First-principles data

Within r2SCAN+rVV10, the band of the scissor of NH2 bonded to Si (3 modes per cell) at the reacting site before the step N-H* + HfCp(NMe2)3 → N-Hf(C5H5)(NMe2)2* + HNMe2 on β-phase Si3N4 (0001) surface with areal densities of 6.0 NH2/nm² and 6.0 NH/nm² (1.5 nm² cell) (remark: not checked against measurements) is found to have an IR band intensity per simulation cell (electric field along the surface normal) of 92 km/mol.
The band of the O-H stretch of OH bonded to Si (one mode per cell) at the reacting site after the step O-H* + MoO2Cl2 → O-MoO2Cl* + HCl on Si(100)-(2×1) with 0.5 ML OH and 0.5 ML H (one of each on every dimer, OH all on one side of the row) (1.2 nm² cell) was studied in rev-vdW-DF2 (remark: not checked against measurements; the product may have lower forms), where its IR band intensity per simulation cell (electric field along the surface normal) equals 15 km/mol.
The band of the antisymmetric C-H stretch of CH3 bonded to Si (4 modes per cell) at the reacting site after the step O-H* + SiMe3Cl → O-SiMe2Cl* + CH4 on amorphous SiO2 with 4.1 OH/nm² (1.5 nm² cell) was studied in r2SCAN+rVV10 (remark: not checked against measurements; one small patch, and a learned potential made the glass; the product may have lower forms), where its IR band intensity per simulation cell (electric field along the surface normal) equals 3.1 km/mol.